{"formula": "gaseous Ge(vinyl)⁻", "case": "triplet, anion of: vinylgermanium", "xc": "B2GP-PLYP-D3(BJ)//ωB97X-D3(BJ)", "remark": "the singlet is spin-contaminated, so the true gap is probably about twice this", "electronic energy of the singlet relative to the triplet [eV]": 0.21}
{"formula": "formation of Ti(N(CH3)2)2Cl* and Al(CH3)3Cl* from Ti(N(CH3)2)2Cl2* and Al(CH3)3* on the Al termination of Al3Ti(110)", "xc": "harmonic transition-state theory on rev-vdW-DF2", "remark": "this method missed its lab check on barriers; only an estimate, as no saddle converged", "log10 of the forward rate constant in s⁻¹ (200 °C, per site at unit coverages)": 7.6, "log10 of the forward rate constant in s⁻¹ (300 °C, per site at unit coverages)": 9.2, "log10 of the forward rate constant in s⁻¹ (400 °C, per site at unit coverages)": 10.2, "log10 of the backward rate constant in s⁻¹ (300 °C, per site at unit coverages)": 10.2}